Simulation summary

FeRuSi2 [P4/mmm, #123] by r2SCAN+rVV10 (remark: doubtful: it includes the strain energy of another functional's geometry) -> mixing enthalpy with respect to Pm-3m FeSi and Pm-3m RuSi 78.10 meV atom⁻¹
Fe3RuSi4 [Im-3m] by WC (remark: doubtful: it includes the strain energy of another functional's geometry) -> mixing enthalpy with respect to Pm-3m FeSi and Pm-3m RuSi 57.11 meV atom⁻¹